Simulation summary

Crystal & Space group & Case & measured & Theory & Remark & Result \\
\hline
ordered PbZr$_{0.5}$Ti$_{0.5}$O$_3$ & P4mm & Ti-site Bi, substituted fraction x = 1/4 & - & DFT-LDA & - & lattice constant a 4.022 Å; lattice constant c 8.401 Å; mean distance from the doped site to its 6 nearest neighbours 2.174 Å; change in volume per atom 4.184 % \\
Ge2BiSbTe5 & Cm & (010) surface, 12.1 Å film & - & r2SCAN meta-GGA & - & surface energy 0.1 J/m2 \\
MoS$_4$Ta & P$\bar{6}$m2 & neutral S-on-Mo antisite defect, 24-atom simulation cell & - & PBE+D3(BJ) & - & density of states within about 0.4 eV of the Fermi level 0.454 states/eV per atom \\
GaPtY & P$\bar{6}$2m & (10$\bar{1}$0) facet, 12.6 Å slab & - & DFT (PBEsol) & - & work function 3.4 eV \\
Se$_8$SnTaTi$_2$ & P2/m & neutral Li interstitial defect, 24-atom simulation cell & - & r2SCAN meta-GGA & - & density of states within about 0.4 eV of the Fermi level 0.339 states/eV per atom \\
AlGaNP & P3m1 & (11$\bar{2}$0) facet, 5.3 Å slab & - & DFT (PBE) & doubtful: it includes the strain energy of another functional's geometry & surface energy 0.6 J/m2 \\
rutile VO2 & P42/mnm & (001) surface, 5.6 Å film & VO2 (P21/c): work function 4.81 eV & DFT (PBEsol) & - & work function 4.8 eV \\
ordered Cd$_{0.4}$Zn$_{0.6}$S$_{0.6}$Se$_{0.4}$ & R3m & (11$\bar{2}$0) facet, 4.0 Å slab & - & HSE06 hybrid DFT & - & ionization potential 6.6 eV \\
rhombohedral Al$_4$C$_3$ & - & neutral C monovacancy (6-fold site), 49-atom simulation cell & - & WC & - & largest spin moment on one atom 0.177 μB \\
MoNb$_2$W$_2$ & C2/m & - & - & PET-MAD-S 1.6 (machine-learned potential) & - & formation energy 0.0 eV/atom \\
PdPtSi$_2$ & Pmn2$_1$ & - & - & LAK & - & density of states within about 0.4 eV of the Fermi level 0.259 states/eV per atom \\
Pb$_3$STe$_2$ & I4/mmm & neutral O interstitial defect, 30-atom simulation cell, with respect to the elemental phases & - & DFT (PBE) & doubtful: it includes the strain energy of another functional's geometry & formation energy 0.9 eV \\